With LDA (VWN), we obtain for intermetallic ZrTaMo2 (Fm-3m) (in the unit cell of ZrTaNb2) a density of states within about 0.2 eV of the Fermi level of 1.350 states/eV per atom and a mean Fermi velocity of 4.623 10⁵ m/s. Calculations on AuAl (P63/mmc) with OFR2 yield a density of states within about 0.2 eV of the Fermi level of 0.324 states/eV per atom and a mean Fermi velocity of 11.18 10⁵ m/s. Calculations on intermetallic W2Ir3Zn (P4/mmm) with DFT-r2SCAN yield a density of states within about 0.2 eV of the Fermi level of 0.431 states/eV per atom, a Drude plasma energy (mean over directions) of 6.587 eV, a Drude plasma energy (in the basal plane) of 7.059 eV, a Drude plasma energy (along c) of 5.521 eV, a resistivity times mean free path, ρλ (mean over directions) of 8.915 10⁻¹⁶ Ω m² and a resistivity times mean free path, ρλ (in the basal plane) of 7.823 10⁻¹⁶ Ω m². Calculations on intermetallic PdIn6 (P4/mmm) with DFT (LDA) yield a density of states within about 0.2 eV of the Fermi level of 0.468 states/eV per atom.